First-principles data

compound	symmetry	method	result
InAs	P4/nmm, no. 129	PBE+D3(BJ)	mean Fermi velocity 5.092 10⁵ m/s; Drude plasma energy (mean over directions) 3.057 eV; Drude plasma energy (in the basal plane) 3.431 eV; resistivity times mean free path, ρλ (mean over directions) 35.95 10⁻¹⁶ Ω m²; resistivity times mean free path, ρλ (in the basal plane) 31.98 10⁻¹⁶ Ω m²
TcO<sub>3</sub>	Pm-3m, no. 221	r²SCAN+SOC	mean Fermi velocity 7.769 10⁵ m/s; shear modulus (Hill average) 126.1 GPa; Young's modulus (Hill average) 321.1 GPa; elastic constant C11 586.4 GPa; elastic constant C12 60.77 GPa; elastic constant C44 73.32 GPa